First-principles data

1. tetragonal Au2 Ba1 Ca2 (I4/mmm, tetragonal), (100) face, 9.6 Å film: r2SCAN mean distance to the nearest neighbour 3.013 Å, distance between the film's outermost nuclei 7.830 Å, shortest distance between two atoms 2.721 Å
2. orthorhombic Mo3 V3 W2 (Immm, orthorhombic), (100) face, 6.1 Å film: r2SCAN mean distance to the nearest neighbour 2.471 Å, distance between the film's outermost nuclei 5.069 Å, shortest distance between two atoms 2.365 Å
3. MgZnIn (P-6m2), (11-20) surface, 6.9 Å film: r2SCAN mean distance to the nearest neighbour 2.845 Å, distance between the film's outermost nuclei 5.087 Å, shortest distance between two atoms 2.738 Å
4. monoclinic Nb1 S7 Se1 W3 (Cm, monoclinic), 2D sheet, 2 layers: r²SCAN+D3(BJ) mean distance to the nearest neighbour 2.418 Å, height between the outermost atoms 9.448 Å, mean spacing of the layers 6.142 Å